Computed values

Calculations on a Ga atom (bonded to 4 O at 1.83 to 1.93 Å) in a-InGaZnO (In:Ga:Zn = 1:3:2) (non-defective cell, melt-quench realization 2) with HSE06 on r²SCAN geometries (remark: such values missed their lab check; a learned potential made the glass) yield a ⁷¹Ga QCC (C_Q) of 17.9 MHz.
With r2SCAN, we obtain for a Ga atom (bonded to 4 O at 1.81 to 1.91 Å) (the lower in coupling of 2 such) in amorphous InGaZnO₄ with a low mass density of 4.75 g cm⁻³ (non-defective cell, melt-quench realization 1) (remark: such values missed their lab check; a learned potential made the glass) a ⁷¹Ga QCC (C_Q) of -21.0 MHz and an asymmetry ηQ of the quadrupole coupling tensor of 0.54.
With r2SCAN, we obtain for a Ga atom (bonded to 5 O; to 6 O without the defect; 2.42 Å from the defect) at an O vacancy holding one H (charge +1; as H on metal; the missing O was bonded to 1 In and 3 Ga; nearest metals Ga at 2.1 Å, Ga at 2.1 Å, In at 2.2 Å, Ga at 2.4 Å and Ga at 3.2 Å) in amorphous In-Ga oxide (In:Ga = 1:2) (remark: such values missed their lab check; a learned potential made the glass) a ⁷¹Ga QCC (C_Q) of -19.6 MHz and an asymmetry ηQ of the quadrupole coupling tensor of 0.85.
With HSE06 on r²SCAN geometries, we obtain for a Ga atom (bonded to 5 O; 3.35 Å from the defect) at an O vacancy holding one H (charge +1; as H on metal; the missing O was bonded to 2 Ga and 2 Zn; nearest metals Zn at 1.8 Å, Zn at 2.0 Å, Ga at 2.5 Å, Zn at 3.0 Å and Ga at 3.0 Å) in a-Ga-Zn-O (cation ratio Ga:Zn = 1:1) (remark: such values missed their lab check; a learned potential made the glass) a ⁷¹Ga QCC (C_Q) of -26.9 MHz.
Calculations on a Ga atom (bonded to 4 O; 2.77 Å from the defect) at interstitial H (charge +1; as a hydroxyl; nearest metals Ga at 2.3 Å, Ga at 2.3 Å, Ga at 2.8 Å, Ga at 2.8 Å and Ga at 3.2 Å) in Ga₂O₃ (amorphous) with HSE06 on r²SCAN geometries (remark: such values missed their lab check; a learned potential made the glass) yield a ⁷¹Ga QCC (C_Q) of 14.2 MHz.
Calculations on a Ga atom (bonded to 5 O; 2.47 Å from the defect) at interstitial H (charge -1; as H on metal; nearest metals Ga at 1.7 Å, In at 2.3 Å, Ga at 2.5 Å, In at 2.8 Å and In at 3.1 Å) in a-In-Ga-O (cation ratio In:Ga = 1:5) with r2SCAN (remark: such values missed their lab check; a learned potential made the glass; usually not the lowest form at this charge) yield a ⁷¹Ga QCC (C_Q) of -13.5 MHz and an asymmetry ηQ of the quadrupole coupling tensor of 0.63.
With r2SCAN, we obtain for a Ga atom (bonded to 4 O; 3.58 Å from the defect) at an O vacancy holding two H (charge +2; as one H on metal and a hydroxyl; the missing O was bonded to 3 In; nearest metals In at 2.1 Å, In at 2.5 Å, Zn at 2.8 Å, In at 2.9 Å and Zn at 3.4 Å) in amorphous In-Ga-Zn oxide (In:Ga:Zn = 4:2:3) (remark: such values missed their lab check; a learned potential made the glass) a ⁷¹Ga QCC (C_Q) of 15.8 MHz and an asymmetry ηQ of the quadrupole coupling tensor of 0.85.
Calculations on a Ga atom (bonded to 4 O; 3.59 Å from the defect) at interstitial H (charge +1; as a hydroxyl; nearest metals Ga at 2.3 Å, Zn at 2.5 Å, Zn at 2.9 Å, In at 3.0 Å and In at 3.1 Å) in a-InGaZnO (In:Ga:Zn = 2:2:1) with HSE06 on r²SCAN geometries (remark: such values missed their lab check; a learned potential made the glass) yield a ⁷¹Ga QCC (C_Q) of 15.5 MHz.
Calculations on a Ga atom (bonded to 4 O; to 5 O without the defect; 2.72 Å from the defect) at interstitial H (charge -1; as a hydroxyl; nearest metals Ga at 2.3 Å, In at 2.6 Å, Ga at 2.7 Å, In at 3.0 Å and Ga at 3.5 Å) in a-In-Ga-O (cation ratio In:Ga = 2:1) with LAK on r²SCAN geometries (remark: such values missed their lab check; a learned potential made the glass; it may ionize in a larger cell; metals trap two of the electrons, and in HSE06 such forms are almost never as stable as charge +1; includes a lasting rearrangement of the glass) yield a ⁷¹Ga QCC (C_Q) of -14.8 MHz.
With r2SCAN, we obtain for a Ga atom (bonded to 4 O; 3.39 Å from the defect) at an O vacancy holding one H (charge +1; as H on metal; the missing O was bonded to 3 Ga; nearest metals Ga at 1.9 Å, Ga at 2.3 Å, Ga at 2.3 Å, Zn at 2.5 Å and Ga at 3.4 Å) in amorphous In-Ga-Zn oxide (In:Ga:Zn = 1:2:1) (remark: such values missed their lab check; a learned potential made the glass) a ⁷¹Ga QCC (C_Q) of 9.8 MHz and an asymmetry ηQ of the quadrupole coupling tensor of 0.61.
With HSE06 on r²SCAN geometries, we obtain for a Ga atom (bonded to 4 O; 3.63 Å from the defect) at an O vacancy holding two H (charge +2; as one H on metal and a hydroxyl; the missing O was bonded to 2 Ga and 2 Zn; nearest metals Ga at 1.8 Å, Zn at 2.2 Å, Ga at 2.3 Å, Zn at 2.5 Å and Ga at 3.2 Å) in a-Ga-Zn-O (cation ratio Ga:Zn = 5:1) (remark: such values missed their lab check; a learned potential made the glass) a ⁷¹Ga QCC (C_Q) of 11.5 MHz.